| formula | case | method | WF [eV] |
|---|---|---|---|
| calcium iridium boride CaIr₂B₂ | (010)-oriented slab, ~9 Å thick, outermost Ca replaced by Gd | DFT-HSE06 | 4.66 |